Simulation summary

compound	space group	method	formation enthalpy [eV/atom]
Pb3Bi2F12	P1	r²SCAN	-2.5
monoclinic CsK2(CO3)2	C2/m, #12	r²SCAN	-1.7